Calculated properties

RbGaThBr6 in P-31c by r2SCAN+rVV10 -> volume 39.5 Å³/atom
Ag4SiP8 in I41/a by r2SCAN meta-GGA -> volume 18.9 Å³/atom
Sr3Pd7Sn2 in R-3m by r2SCAN meta-GGA -> volume 20.9 Å³/atom
NaPmS2 in R-3m by r2SCAN meta-GGA -> volume 24.1 Å³/atom